| Compound | Case | Method | Remark | Result |
|---|---|---|---|---|
| H at an interstitial site in amorphous In-Sn oxide (In:Sn = 5:1 at. ratio) | simulation cell of 155 atoms, sample ID 2 | HSE06 (relaxed in HSE06) | a learned potential made the glass; the activation energy is too high, to judge by measurements on In-Ga-Zn oxides | macroscopic migration barrier, highest saddle on the easiest long-range path minus deepest-site energy, q = +1 1.43 eV |
| H-covered 4H-SiC(0001) with one adatom bound to each topmost Si | etch step (*C)SiH3 + *Si-H → *C-*Si + SiH4(g), where the two that stay were already bonded before the step (SiH4 leaving, with a neighbour's H; once the site has reacted with 2 H2), 0.98 nm² supercell | transition-state theory on r2SCAN+rVV10 | this method missed its lab check on barriers; on the hexagonally stacked one of this polytype's two terraces | decadic logarithm of the rate coefficient in s⁻¹ for passage over the barrier at 25 °C -6.4; decadic logarithm of the rate coefficient in s⁻¹ for passage over the barrier at 250 °C 2.2; decadic logarithm of the rate coefficient in s⁻¹ for passage over the barrier at 600 °C 6.8 |